- fluorinated β-Ga2O3(010), with 11.6 F per nm², ligand transfer F* + AlCl(CH3)2 → Cl* + AlF(CH3)2, which hands Cl to a top Ga atom (originally bonded to 3 F and 2 O; already with 2 Cl in place of as many F), 1.37 nm² cell: HSE06-D3(BJ)//r2SCAN+rVV10 (remark: not checked against measurements; other bonds change too; the ligand ends on another atom; the surface is metastable, as it has a lower form) E(separated products) − E(most strongly bound state found) 2.15 eV
- transition state of hydrogen in-diffusion at the Si–Ti-terminated TiSi(210) surface, axes b < c < a, the most weakly bound atom of an adsorbed layer of 10.3 H atoms/nm² (10 per cell), with the others left on the surface, between its most stable site up to 2.15 Å deep and that 2.15 to 4.3 Å deep: rev-vdW-DF2 (remark: the saddle leads to a state with another adatom moved) magnitude of the largest host-atom displacement from all H in the simulation cell 0.22 Å, energy needed to deform the host lattice to accommodate all H atoms in the cell 0.77 eV
- RuO2 (P42/mnm), cleavage on the (101) plane, rutile-type structure, cut between atomic planes 0.99 Å apart, with O outermost on both sides: DFT-r2SCAN (remark: alternating moments, which are left out, would lower it) traction at a rigid opening displacement of 0.15 Å 28.1 GPa, traction at a rigid opening displacement of 0.3 Å 37.6 GPa, traction at a rigid opening displacement of 0.37 Å 38.3 GPa, traction at a rigid opening displacement of 0.45 Å 37.3 GPa, traction at a rigid opening displacement of 0.6 Å 32.9 GPa, traction at a rigid opening displacement of 0.8 Å 25.1 GPa
- Si (silicon), Cu_Si defect, q = -1: HSE06 (partly with r2SCAN force constants) + T-matrix (remark: not checked against measurements; rough, as its electronic state depends on the k-points; the force constants are rough) ν_res, lowest resonant scattering frequency of phonons, sharp or broad, from phase shifts 2.3 THz
- adsorbate-free Co (0001) facet, N atom (bonded to 3 C, and to Co of the surface) of intact adsorbed NMe3, adsorbate coverage of 1.19 per nm²: r2SCAN ΔSCF on r2SCAN+rVV10 geometries (remark: not checked against measurements) core-level N 1s binding-energy shift (relative to N bonded to 3 C in gaseous NMe3, after adding the adsorbate-free surface's work function) 0.20 eV, initial-state part of the N 1s shift (relative to N bonded to 3 C in gaseous NMe3, after adding the adsorbate-free surface's work function) 2.77 eV, final-state (screening) part of the N 1s shift (relative to N bonded to 3 C in gaseous NMe3, after adding the adsorbate-free surface's work function) -2.57 eV
- W (tungsten) (#229), random substitution of tungsten by indium, 3.0 defects per 100 lattice sites: DFT-PBEsol atomic RMSD from ideal lattice sites 0.04 Å, maximum principal strain relative to the perfect crystal at equal volume, in any cell, ±2 percentage points 0.1 %
- gas-phase dissociation Zr(OMe)4(PH3) → Zr(OMe)4 + PH3: B2GP-PLYP-D3(BJ)//ωB97X-D3(BJ) (remark: not checked against measurements) bond strength (BDE, 0 K) 0.16 eV
- CH2C(a) → CH2(a) + C(a) on the iridium (100) surface: harmonic transition-state theory on RPBE//rev-vdW-DF2 log10(k_1/s⁻¹), forward step, T = 200 °C -1.5, log10(k_1/s⁻¹), forward step, T = 300 °C 1.1, log10(k_1/s⁻¹), forward step, T = 400 °C 2.9, log10 k_b (s⁻¹ per site, unit coverages) at 300 °C -0.1